crystal & space group & system & functional & remark & result \\
\hline
LaTa2N4 & Cmcm & Lu substituting for La, 1 in 6 & DFT-PBEsol & - & density of electronic states g(E) within roughly 0.4 eV on either side of the Fermi level 0.171 states/eV per atom \\
RhAlCl$_6$ & - & Pt$_{Rh}$ defect in a sheet, site fraction 1/4 & GAM & - & M$_{tot}$ per cell 1 μ_B; largest local spin magnetic moment μ$_{spin}$ 0.529 μ_B \\
Mn$_4$Co$_3$Ni & I4/mmm, No. 139 & (100) face, t$_{film}$ = 6.0 Å & PET-OMat-S (machine-learned potential) & - & surface energy σ 2.27 J m⁻² \\
Al$_5$P$_2$Sb$_3$ & Imm2, No. 44 & - & SCAN+rVV10 & - & hole effective mass m$_h$* harmonically averaged over directions 0.316 m_e \\
4Hc-tantalum diselenide & - & Ti$_{Ta}$ defect (site 1 of 2), site fraction 1/16 & vdW-DF-cx & doubtful: the cells may differ in a second way, such as a distortion that only some of them made, so their differences needn't come from the stated change & density of electronic states g(E) within roughly 0.4 eV on either side of the Fermi level 0.637 states/eV per atom \\
Ti$_4$FeNi & Cmmm, No. 65 & (010) face, t$_{film}$ = 14.3 Å & DFT-HSE06 & - & calculated band gap E$_g$ 0.00 eV \\
FeCoNi$_3$ & R3m, No. 160 & (11$\bar{2}$0) face, t$_{film}$ = 4.9 Å & DFT (LDA) & - & density of electronic states g(E) within roughly 0.2 eV on either side of the Fermi level 1.306 states/eV per atom; spin polarization near the Fermi level -73.26 %; largest local spin magnetic moment μ$_{spin}$ 2.996 μ_B \\
NaSrAs & F$\bar{4}$3m, No. 216 & (110) face, t$_{film}$ = 7.6 Å & DFT-HSE06 & - & calculated direct gap E$_g$,dir 1.297 eV \\
LaFeAl$_4$ & Pmma, No. 51 & Cd$_{Al}$ defect (next to 6 Al, 2 Fe and 4 La), site fraction 1/16 & optPBE-vdW & - & density of electronic states g(E) within roughly 0.4 eV on either side of the Fermi level 0.639 states/eV per atom \\
rock salt chromium nitride & - & Pt$_{Cr}$ defect, site fraction 1/16 & DFT-PBEsol & not the ground state & density of electronic states g(E) within roughly 0.4 eV on either side of the Fermi level 0.947 states/eV per atom; spin polarization near the Fermi level 49.52 %; M$_{tot}$ per cell 29.53 μ_B; largest local spin magnetic moment μ$_{spin}$ 1.800 μ_B \\
Sc$_3$GaN$_4$ & C2/m, No. 12 & (010) face, t$_{film}$ = 7.8 Å & HSE12+SOC & - & calculated band gap E$_g$ 2.14 eV \\
PtAgCu$_6$ & P4/mmm, No. 123 & V$_{Cu}^{×}$ defect (next to 4 Ag and 8 Cu), 32-atom cell, μ$_i$ = μ$_i$(pure element) & r²SCAN+SOC & - & formation enthalpy 0.79 eV \\